Q: What does DFT (PBEsol) give for cubic CoFe (Pm-3m) (in shear on (110) along [001], other stresses relaxed) (remark: past the first instability in PBEsol)?
A: The Co-Fe bond length (most elongated bond of this type) under a shear strain of 21% is 2.745 Å, the Co-Fe bond length (most elongated bond of this type) under a shear strain of 24.5% is 2.803 Å, the Co-Fe bond length (most elongated bond of this type) under a shear strain of 28% is 2.861 Å and the Co-Fe bond length (most elongated bond of this type) under a shear strain of 31.5% is 2.916 Å.